Mg2CdZnSe4 (P-4m2), (110) plane strained biaxially by +2%, remaining dimensions unchanged; DFT-PBEsol (remark: without LO-TO splitting); highest Γ-point phonon frequency 314 1/cm
Sn3Ge2Si (P3m1); GFN1-xTB (tight binding) (remark: without LO-TO splitting); highest Γ-point phonon frequency 351 1/cm
AuSnSb2 (Cmmm); DFT-HSE06 (remark: without LO-TO splitting); highest Γ-point phonon frequency 136 1/cm
VGaO3 (R-3); CHGNet 0.3.0 (machine-learned potential) (remark: without LO-TO splitting); highest Γ-point phonon frequency 571 1/cm